crystal, space group, case, functional, remark, result
H-phase Ti2AlC, -, "Sn-for-Al substitution (Sn(Al)), Sn doping level: 25%", optB88-vdW, -, density of electronic states g(E) within roughly 0.4 eV on either side of the Fermi level 0.416 states/eV per atom
L12 Pt3In, Pm-3m, "Ge substituting for In, 1 in 8", DFT-PBEsol, -, density of electronic states g(E) within roughly 0.4 eV on either side of the Fermi level 0.648 states/eV per atom
Hf2Zr2C3, P-1, -, vdW-DF3-opt1, -, density of electronic states g(E) within roughly 0.4 eV on either side of the Fermi level 0.345 states/eV per atom
ZrCoSi, Pnma, "Ga substituting for Si, 1 in 8", HSEsol, -, density of electronic states g(E) within roughly 0.4 eV on either side of the Fermi level 0.439 states/eV per atom
orthorhombic ZrPd2Cu, Pmmn, "Ti-for-Zr substitution (Ti(Zr)), 1 in every 8 substituted", DFT-PBEsol, -, density of electronic states g(E) within roughly 0.4 eV on either side of the Fermi level 0.446 states/eV per atom
rhombohedral Ti7Al6, R-3m, -, MS0, -, density of electronic states g(E) within roughly 0.4 eV on either side of the Fermi level 0.729 states/eV per atom
tetragonal Ba2Au7Bi, P-4m2, "Sb-for-Bi substitution (Sb(Bi)), 1 in every 4 substituted", DFT-r2SCAN, -, density of electronic states g(E) within roughly 0.4 eV on either side of the Fermi level 0.306 states/eV per atom
tetragonal W4Ni11Pt, I-42m, -, r²SCAN-L, -, density of electronic states g(E) within roughly 0.4 eV on either side of the Fermi level 0.423 states/eV per atom
orthorhombic FeIr5, Cmmm, -, mBEEF, -, density of electronic states g(E) within roughly 0.4 eV on either side of the Fermi level 0.943 states/eV per atom; largest single-site spin moment (m_max) 3.207 μB
orthorhombic PtNiCuRu, Imm2, -, WC, doubtful, density of electronic states g(E) within roughly 0.4 eV on either side of the Fermi level 1.353 states/eV per atom
rhombohedral Y2Ru3Cu, R-3m, -, DFT-r2SCAN, -, density of electronic states g(E) within roughly 0.4 eV on either side of the Fermi level 0.919 states/eV per atom
orthorhombic Sr2Pt2SiGe5, Amm2, -, DFT-PBEsol, -, density of electronic states g(E) within roughly 0.4 eV on either side of the Fermi level 0.320 states/eV per atom
tetragonal Sc4WRu5, P4/mmm, -, r²SCAN-L, -, density of electronic states g(E) within roughly 0.4 eV on either side of the Fermi level 0.641 states/eV per atom
hexagonal Au2Bi3, P6_3/mmc, "neutral interstitial H atom (H(i)), cell size N_atoms = 30", r²SCAN+SOC, -, density of electronic states g(E) within roughly 0.4 eV on either side of the Fermi level 0.400 states/eV per atom
hexagonal Ti6GaSi, P-6m2, "Al-for-Si substitution (Al(Si)), 1 in every 6 substituted", GAM, -, density of electronic states g(E) within roughly 0.4 eV on either side of the Fermi level 0.997 states/eV per atom
cubic CaTl3, Pm-3m, "neutral Tl-on-Ca antisite (Tl(Ca)), cell size N_atoms = 32", HSE12s, -, density of electronic states g(E) within roughly 0.4 eV on either side of the Fermi level 0.452 states/eV per atom
hexagonal Au2SnBi, P-6m2, "Si-for-Bi substitution (Si(Bi)), 1 in every 8 substituted", DFT-PBEsol, -, density of electronic states g(E) within roughly 0.4 eV on either side of the Fermi level 0.409 states/eV per atom
trigonal Cr2WMoN4, P3m1, "F-for-N substitution (F(N)) (site 3 of 8), F doping level: 4.17%", DFT-HSE06, doubtful: the cell isn't fully relaxed, density of electronic states g(E) within roughly 0.4 eV on either side of the Fermi level 0.335 states/eV per atom
rhombohedral Y2InN, R-3m, "C-for-N substitution (C(N)), 1 in every 7 substituted", HSEsol, -, density of electronic states g(E) within roughly 0.4 eV on either side of the Fermi level 0.411 states/eV per atom
monoclinic ordered Zr0.5Ti0.5Au3, C2/m, "Nb-for-Zr substitution (Nb(Zr)), 1 in every 4 substituted", DFT-r2SCAN, -, density of electronic states g(E) within roughly 0.4 eV on either side of the Fermi level 0.586 states/eV per atom
NbRh, P4/mmm, "Cr substituting for Nb, 1 in 16", DFT-r2SCAN, -, density of electronic states g(E) within roughly 0.4 eV on either side of the Fermi level 0.770 states/eV per atom
V12Al3Ge, Pmmm, -, WC, -, density of electronic states g(E) within roughly 0.4 eV on either side of the Fermi level 1.361 states/eV per atom
orthorhombic Nb5Si3, Fmmm, "Pd-for-Si substitution (Pd(Si)) (9-fold site), 1 in every 12 substituted", DFT-r2SCAN, -, density of electronic states g(E) within roughly 0.4 eV on either side of the Fermi level 0.381 states/eV per atom
orthorhombic Ga4N2PSb, Pmm2, "neutral Ga-on-P antisite (Ga(P)), cell size N_atoms = 32", DFT-HSE06, -, density of electronic states g(E) within roughly 0.4 eV on either side of the Fermi level 0.107 states/eV per atom
monoclinic NbNi2Te2Se, P2_1/m, -, DFT-PBEsol, -, density of electronic states g(E) within roughly 0.4 eV on either side of the Fermi level 0.609 states/eV per atom
HfZr3Sb2As2, P3m1, "Ge substituting for As (next to 6 Zr), 1 in 8", DFT (LDA), -, density of electronic states g(E) within roughly 0.4 eV on either side of the Fermi level 0.368 states/eV per atom
rhombohedral ordered Sn0.125Ge0.875, R3, "In-for-Ge substitution (In(Ge)) (site 1 of 3), 1 in every 28 substituted", r²SCAN+SOC, -, density of electronic states g(E) within roughly 0.4 eV on either side of the Fermi level 0.199 states/eV per atom
NaCl-type LuBi, -, -, DFT-r2SCAN, -, density of electronic states g(E) within roughly 0.4 eV on either side of the Fermi level 0.123 states/eV per atom
trigonal Fe2Si, P-3m1, "Sn-for-Si substitution (Sn(Si)), 1 in every 12 substituted", DFT-HSE06, -, density of electronic states g(E) within roughly 0.4 eV on either side of the Fermi level 0.367 states/eV per atom; spin polarisation of the electronic states near the Fermi level -31.22 %; net spin magnetisation per cell 53.79 μB; largest single-site spin moment (m_max) 2.983 μB
Cu3Au-type PtCu3, -, "As-for-Pt substitution (As(Pt)), 1 in every 8 substituted", DFT-PBEsol, -, density of electronic states g(E) within roughly 0.4 eV on either side of the Fermi level 0.360 states/eV per atom
tetragonal Sr2CaAg2, P4/mbm, -, HISS, -, density of electronic states g(E) within roughly 0.4 eV on either side of the Fermi level 0.559 states/eV per atom
trigonal Co2AlSi2, P-3m1, "Li-for-Al substitution (Li(Al)), Li doping level: 11.1%", DFT-HSE06, -, density of electronic states g(E) within roughly 0.4 eV on either side of the Fermi level 0.280 states/eV per atom